First-principles data

crystal & space group & case & functional & remark & result \\
\hline
ScAg8 & I4/mmm & (110) surface, 12.2 Å film & HSE06 & - & electron work function 3.97 eV \\
Ag-Zn-Ga compound Ag$_{4}$Zn$_{2}$Ga$_{5}$ & C2/m & (001) slab, film thickness 18.9 Å & r²SCAN+SOC & doubtful: it includes the strain energy of another functional's geometry & surface energy γ 0.92 J m⁻² \\
Au-Cu-Zn compound Au$_{2}$CuZn$_{4}$ & R$\bar{3}$m & neutral Cu-on-Zn antisite defect (Cu$_{\mathrm{Zn}}$) (13-fold site), 28-atom supercell & r2SCAN & - & average displacement of first-nearest-neighbor atoms away from the defect site -0.017 angstrom; maximum change in position of a host atom 0.040 angstrom \\
Ag3SeF2 & Immm & (010) surface, 7.7 Å film & r2SCAN & - & average nearest-neighbor distance 2.419 angstrom; height difference between the highest and lowest nuclei in the film 5.510 angstrom; smallest interatomic separation 2.256 angstrom \\
SnGe$_{2}$Se$_{2}$Te(110) surface & Cmc2$_{1}$ & film thickness 11.4 Å & HSE06 & - & valence band maximum below the vacuum level 4.70 eV \\
MgY2ScC & P4/mmm & Hf substituting for Sc, 1 in 6 & optB88-vdW & doubtful: it includes the strain energy of another functional's geometry & substitution energy E$_{sub}$ 0.03 eV \\
La-Y-Ni compound La$_{2}$YNi & P4mm & - & PET-OMat-S (machine-learned potential) & - & volume 28.2 Å³/atom \\
TiVMoCo & F-43m & - & r2SCAN & - & electronic density of states near the Fermi level (within about 0.4 eV) 0.725 states/eV per atom \\
V5Sn & Cmmm & (100) surface, 8.7 Å film & r2SCAN & - & surface energy γ 2.29 J m⁻² \\
Mn-Fe-Ni compound MnFe$_{2}$Ni$_{3}$ & Amm2 & - & PET-OMat-S (machine-learned potential) & - & B$_{0}$ 106 GPa \\
V-Mo-Cr compound V$_{4}$Mo$_{4}$Cr & I4/mmm & - & MACE-MPA-0 (machine-learned potential) & - & arithmetic mean of the Voigt and Reuss shear moduli 96.75 GPa; modulus of elasticity (Hill average) 260.0 GPa; c$_{11}$ 460.6 GPa; c$_{12}$ 187.1 GPa; c$_{13}$ 180.8 GPa; c$_{33}$ 471.6 GPa \\
Nb$_{3}$Ru$_{3}$GeSi$_{2}$ & P$\bar{6}$2m & - & PBEsol & - & heat of formation -0.59 eV/atom \\
platinum palladium germanide PtPd$_{2}$Ge$_{4}$ & R$\bar{3}$m & Ni substitutional on Pt (Ni$_{\mathrm{Pt}}$), on 1 of 4 sublattice sites & r2SCAN & - & substitution energy E$_{sub}$ 0.77 eV \\
ZnS & P3m1 & Sn substituting for S (site 8 of 8), 4.17% Sn & PBEsol & doubtful & total magnetic moment per cell 0.119 μB; highest spin magnetic moment among all atomic sites 0.021 μB \\
zinc blende manganese mononitride & - & - & AM05 & doubtful: the average over energy may be far from the value at the Fermi level itself, and can even change the other way & electronic density of states near the Fermi level (within about 0.4 eV) 0.928 states/eV per atom \\
Na$_{3}$H$_{2}$I & - & slab cut parallel to the (100) plane, approximately 9 Å thick, indexed in the ordered unit cell, with Rb on the outermost Na sites & LDA & - & valence band maximum below the vacuum level 3.97 eV \\
Ta-Ni compound TaNi$_{5}$ & P2/m & - & AM05 & - & volume 11.3 Å³/atom \\
ordered Ru$_{2}$Ta$_{0.5}$Nb$_{1.5}$C$_{3}$ & P1 & - & r2SCAN & - & volume 11.9 Å³/atom \\
Ga$_{2}$SiS(110) surface & I$\bar{4}$2d & film thickness 11.7 Å & r2SCAN & - & theoretical band gap 1.23 eV \\
Fr$_{2}$MoOCl$_{5}$(100) surface & I4mm & film thickness 14.5 Å & r2SCAN & - & highest spin magnetic moment among all atomic sites 0.481 μB \\
Ti-Rh compound Ti$_{2}$Rh & I4/mmm & - & LDA & - & electronic density of states near the Fermi level (within about 0.4 eV) 0.673 states/eV per atom \\
Sc6Ga2O & Fm-3m & neutral Sc vacancy, 36-atom cell & mBEEF & - & electronic density of states near the Fermi level (within about 0.4 eV) 0.939 states/eV per atom \\
francium gold selenide FrAu$_{3}$Se$_{2}$ & P$\bar{3}$m1 & S substitutional on Se (S$_{\mathrm{Se}}$), on 1 of 12 sublattice sites & HSE06 & doubtful: it includes the strain energy of another functional's geometry & substitution energy E$_{sub}$ -0.03 eV \\
Hf$_{2}$ScPdCu$_{2}$Zn$_{3}$ & Amm2 & - & optB86b-vdW & - & electronic density of states near the Fermi level (within about 0.4 eV) 0.743 states/eV per atom \\
aluminum selenide Al$_{2}$Se$_{5}$ & C2/m & nanosheet, 2-layer & LDA & - & CBM effective mass 0.25 mₑ \\
Ni-Pt-Pd-Tl compound Ni$_{3}$PtPd$_{8}$Tl$_{4}$ & I4/mmm & - & r2SCAN & - & volume 16.0 Å³/atom \\
Au-Cu-In compound AuCu$_{3}$In & Imma & (001) slab, film thickness 19.1 Å & HSE06 & - & electronic density of states near the Fermi level (within about 0.2 eV) 0.231 states/eV per atom \\
Sc-Hf-Co compound Sc$_{2}$Hf$_{2}$Co$_{3}$ & R$\bar{3}$m & (10$\bar{1}$1) slab, film thickness 11.2 Å & HSE06 & - & theoretical band gap 0.00 eV \\
Cd2HgSeTe2 & C2 & As substituting for Te, 1 in 8 & r2SCAN & - & substitution energy E$_{sub}$ 1.30 eV \\
tantalum nickel antimonide TaNi$_{9}$Sb$_{2}$ & P4/mmm & W substitutional on Ta (W$_{\mathrm{Ta}}$), on 1 of 4 sublattice sites & PBEsol & - & electronic density of states near the Fermi level (within about 0.4 eV) 0.725 states/eV per atom \\
potassium hexafluoroiridate(V) & R$\bar{3}$m & (11$\bar{2}$0) slab, film thickness 7.6 Å & PBEsol & - & magnetic moment 0.25 μB/atom \\
ordered La$_{4}$Si$_{0.5}$Ge$_{2.5}$ & I$\bar{4}$ & neutral H interstitial defect (H$_{\mathrm{i}}$), 28-atom supercell & LDA & doubtful: the average over energy may be far from the value at the Fermi level itself, and can even change the other way & electronic density of states near the Fermi level (within about 0.4 eV) 0.637 states/eV per atom \\